DFT results

DD-PBE0 on HSE06 geometries predicts that gold substituting for gallium in zincblende gallium arsenide [F-43m, #216] (charge +1, spin 3/2, about C3v symmetry, nucleus: As with 4 Ga at 2.45 to 2.46 Å, 6.17 Å from the atom with the most spin, mean of 3 alike) (remark: the ground state is unsure; the isotropic part lacks core polarization) has a ⁷⁵As isotropic hfcc of 8.54 MHz and an axial hyperfine interaction parameter b for ⁷⁵As (where A∥ = a + 2b) of 4.58 MHz.